Ir adatom on Zn/Ir(111) at a precoverage of 9.7 Zn per nm², 1.03 nm² surface supercell | rev-vdW-DF2 | smallest bond length between Ir of the adsorbate and Zn of the surface 2.56 Å | shortest adsorbate-surface Ir-Ir bond length 2.65 Å